CsCl-type MnRh was studied in LDA (remark: without LO-TO splitting), where its highest zone-center phonon equals 240 cm⁻¹.

Ca$_{3}$LaVO$_{6}$ in C2/c was studied in PBE+U, where its volume equals 13.7 Å³ per atom.